Simulation summary

We ran r2SCAN meta-GGA on Ga36AsN35 in P3m1 and found that its crystal density is 6.11 g/cc and its cohesive energy E_c is 4.39 eV atom⁻¹. When diopside (calcium magnesium disilicate) in C2/c is calculated with r2SCAN meta-GGA, the crystal density is 3.27 g/cc, the E_hull (compound itself excluded from the hull) is -16 meV/atom and the cohesive energy E_c is 6.21 eV atom⁻¹. Experiment gives it a density of 3.22 g/cm³ (diopside). We ran r2SCAN meta-GGA on InAl2As3 in Cmc21 and found that its crystal density is 4.44 g/cc, its E_hull (compound itself excluded from the hull) is 6 meV/atom and its cohesive energy E_c is 3.57 eV atom⁻¹. When NbV2S4 in P21/m is calculated with r2SCAN meta-GGA, the crystal density is 4.07 g/cc, the E_hull (compound itself excluded from the hull) is 80 meV/atom, the cohesive energy E_c is 5.22 eV atom⁻¹ and the electronic density of states at the Fermi level N(E_F) is 0.29 per eV per atom. We ran r2SCAN meta-GGA on CsBe4P3 in P4/mmm and found that its crystal density is 3.18 g/cc, its E_hull (compound itself excluded from the hull) is -29 meV/atom and its cohesive energy E_c is 3.72 eV atom⁻¹. When Mg10Cd4SnTe16 in Pma2 is calculated with r²SCAN+rVV10, the crystal density is 4.49 g/cc, the E_hull (compound itself excluded from the hull) is 19 meV/atom and the cohesive energy E_c is 2.96 eV atom⁻¹. We ran r2SCAN meta-GGA on Ca3Zn4 in Immm and found that its crystal density is 3.73 g/cc, its E_hull (compound itself excluded from the hull) is 17 meV/atom, its cohesive energy E_c is 2.00 eV atom⁻¹ and its electronic density of states at the Fermi level N(E_F) is 0.78 per eV per atom. We ran r2SCAN meta-GGA on BaSnGe in P3m1 and found that its crystal density is 5.68 g/cc, its E_hull (compound itself excluded from the hull) is 11 meV/atom and its cohesive energy E_c is 3.69 eV atom⁻¹.